compound	symmetry	system	theory	remark	result	measured
Cr1 Ta3	-	(110)-oriented film, about 9 Å thick, with Mo for the outermost Cr	DFT-r2SCAN	-	work function φ 4.8 eV	-
cubic aluminium nitride (AlN)	F-43m, cubic	-	WC	-	theoretical maximum bandgap in the neighbourhood of the Fermi energy 3.191 eV; theoretical gap between the highest occupied and lowest unoccupied levels 3.191 eV	band gap 5.34 eV (zincblende)
rhombohedral Ca3 O6 Ru1	R-3, rhombohedral	F substitutional on O (FO) (site 2 of 2), 1 in 24	r2SCAN0	doubtful: the cells may be in different spin or electronic states, so their differences needn't come from the stated change	theoretical maximum bandgap in the neighbourhood of the Fermi energy 2.011 eV; theoretical gap between the highest occupied and lowest unoccupied levels 2.011 eV; largest local magnetic moment (spin contribution) 1.756 μ_B	-
Pt3Ag4	R3	Mg substituting for Ag (site 1 of 2), 1 in 16	DFT-PBEsol	-	energy of substitution -1.6 eV	-
monoclinic Cu2 I3(010)	Cc, monoclinic	18.4 Å film	DFT-PBEsol	-	surface formation energy 0.2 J m⁻²	-
hexagonal Cs1 I3 Ni1(10-10)	P63/mmc, hexagonal	6.8 Å film	LDA+U+SOC	not the ground state	EA 3.9 eV	-
SiAsS	-	neutral As-on-S antisite in a sheet, 36-atom cell	DFT-HSE06	doubtful	ionization energy 6.1 eV	-
orthorhombic tritin tetraoxide (Sn3O4)	Pbam, orthorhombic	(100) surface plane, 10.9 Å film	DFT-PBEsol	-	average distance from each atom to its closest neighbor 2.110 Å; film thickness t from the outermost nuclear positions 9.274 Å; minimum distance between any two atoms 2.050 Å	-
ZrMoTe4	Cm	sheet, 1 layer	rev-vdW-DF2	doubtful: it includes the strain energy of another functional's geometry	formation energy per atom -0.3 eV per atom	-
monoclinic Mn1 Pd10(100)	C2/m, monoclinic	13.4 Å film	r2SCAN+rVV10	-	net spin moment 0.7 μ_B/atom	-
Mo3 Nb1 S4 Se4	-	atomically thin sheet	DFT-HSE06	-	electronic DOS in a window of about ±0.4 eV centered on the Fermi energy 0.198 states/eV per atom	-
rhombohedral Au2 Ni3 Sn2(10-11)	R-3m, rhombohedral	11.0 Å film	HSE12s	-	work function φ 4.6 eV	-
VSn2S6	R-3	sheet, 2 layers	rVV10	-	electronic DOS in a window of about ±0.2 eV centered on the Fermi energy 0.286 states/eV per atom	-
Sr3Si2As4	C2/c	(001) surface, 9.3 Å film	DFT (LDA)	-	ionization energy 4.2 eV	-
Mn3Ge	P63/mmc	(10-11) surface, 6.0 Å film	HISS	doubtful	work function φ 3.8 eV	-
MgSeO4	Pnma	Ba substituting for Mg, 1 in 8	DSH	-	theoretical maximum bandgap in the neighbourhood of the Fermi energy 8.279 eV; theoretical gap between the highest occupied and lowest unoccupied levels 8.279 eV	-
rhombohedral Ti3 W4(0001)	R-3m, rhombohedral	12.7 Å film	BEEF-vdW	-	surface formation energy 3.2 J m⁻²	-
Mg2InN	R-3m	-	r2SCAN+D3(BJ)-ATM	-	electronic DOS in a window of about ±0.2 eV centered on the Fermi energy 0.248 states/eV per atom	-
orthorhombic zinc monoxide (ZnO)	Pnma, orthorhombic	(100) surface plane, 19.8 Å film	DFT-HSE06	-	theoretical smallest direct gap 2.544 eV	bulk ZnO (P63mc): band gap 3.2 eV (300 K)
orthorhombic Ni1 P1 S1(010)	Pca21, orthorhombic	11.0 Å film	DFT-HSE06	-	electronic DOS in a window of about ±0.2 eV centered on the Fermi energy 0.304 states/eV per atom	-
PbHg4Se5	Imm2	(100) surface, 4.4 Å film	DFT-PBEsol	-	surface formation energy 0.2 J m⁻²	-
Mo1 Se4 Sn1	-	Br substitutional on Se (BrSe) (next to 2 Mo and 1 Sn) in a sheet, 1 in 24	DFT (LDA)	doubtful: it includes the strain energy of another functional's geometry	energy of substitution -0.4 eV	-
cubic Ca1 Ge1 Sr1(110)	F-43m, cubic	13.0 Å film	HSEsol	-	theoretical smallest direct gap 0.609 eV	-
orthorhombic Al4 Co10 Ni1 Pt1	Imm2, orthorhombic	-	N12	-	net spin moment 0.8 μ_B/atom	-
Sr4Te3	R-3m	(11-20) surface, 11.5 Å film	DFT-PBEsol	-	work function φ 2.6 eV	-
TiNbSe	P4/nmm	sheet, 1 layer	HSE12+SOC	doubtful	work function φ 4.4 eV	-
ZrCu7Al5	Cm	Cd substituting for Al (next to 5 Al, 8 Cu and 1 Zr), 1 in 10	r2SCAN-L	doubtful: it includes the strain energy of another functional's geometry	energy of substitution 1.0 eV	-
orthorhombic Pd7 Pt1 W1	Imm2, orthorhombic	-	PET-OMAD-S (machine-learned potential)	-	polycrystalline transverse sound velocity 2.337 km/s; elastic Debye temperature θD 320.0 K	-
rhombohedral N1 Ti1 Zr3	R-3m, rhombohedral	Hf substitutional on Ti (HfTi), 1 in 7	DFT-PBEsol	-	energy of substitution -0.1 eV	-
tetragonal Al1 Au2 Ca1 Ga1(100)	P4/nmm, tetragonal	4.3 Å film	DFT-HSE06	doubtful	electronic DOS in a window of about ±0.2 eV centered on the Fermi energy 0.413 states/eV per atom	-
orthorhombic C2 Nb2 Zr1(100)	Immm, orthorhombic	6.4 Å film	DFT-r2SCAN	-	surface formation energy 3.2 J m⁻²	-
Sr3Mg2Al4	C2/m	(010) surface, 9.6 Å film	DFT-PBEsol	-	surface formation energy 0.7 J m⁻²	-